[LC-ωPBE-D3(BJ)/SMD//B3LYP-D4] aqueous Si–N hydrolysis of the Si(NH2)3-NHSiH3 cluster model of SiN_x with water as the attacking species, extra explicit H2O: 3, medium: pure water, mechanism: associative (remark: this method missed its lab check; ωB97M-V's Si-N barriers are far below those from measured etch rates): maximum Gibbs energy rise from the reactants or any minimum to a later transition state at 25 °C = 73.9 kJ mol⁻¹, decadic logarithm of the Eyring–Polanyi rate per bond in s⁻¹ at 25 °C in neat water = -0.2
[unimolecular rate theory on r2SCAN-D4//PBE0-D3(BJ)] gaseous SiI2, 10 Pa partial pressure, N2 buffer gas at 100 Pa (remark: the same calculation in ωB97M-V missed its lab check on main-group rates): log10 of an upper bound on the summed rates of all one-step unimolecular decomposition channels in s⁻¹ at 100 °C = -27.5, log10 of an upper bound on the summed rates of all one-step unimolecular decomposition channels in s⁻¹ at 200 °C = -19.8, log10 of an upper bound on the summed rates of all one-step unimolecular decomposition channels in s⁻¹ at 300 °C = -14.7, log10 of an upper bound on the summed rates of all one-step unimolecular decomposition channels in s⁻¹ at 400 °C = -11.2
[ωB97M-V/SMD//B3LYP-D4] first transition state in the aqueous cleavage of the Hf-O bond of Hf(OH)3-OSi(OH)3 (a cluster model of a silicate of Hf) by F⁻, 3 further explicit waters, etchant at 1 mol/L, a path on which the metal first binds the new group; at this point: Hf-F forms: WBI of the Hf–O bond to the leaving group = 0.74, intrinsic atomic orbital partial charge on the central hafnium atom = 1.77 e, IAO charge on the leaving O = -0.97 e, Hf-F Wiberg bond order (forming bond) = 0.07
[scalar-relativistic ωB97M-V] an isolated pair of neutral Zr and Re atoms, lowest electronic state found, head-on collision, by centre-of-mass energy (remark: not checked against measurements; lacks spin-orbit coupling, which matters here): r_min(E = 1 eV) = 1.739 Å, r_min(E = 3 eV) = 1.669 Å, r_min(E = 10 eV) = 1.538 Å, r_min(E = 30 eV) = 1.375 Å, r_min(E = 100 eV) = 1.154 Å